First-principles data

1. CrCo2NiB4 (Pm): PBEsol Cr-site bond length averaged over the 7 nearest neighbours 2.141 Å